compound & symmetry & functional & calculated band gap [eV] \\
\hline
intermetallic BaScAu$_2$ & P4/mmm, No. 123 & HSE06 hybrid DFT & 0.00 \\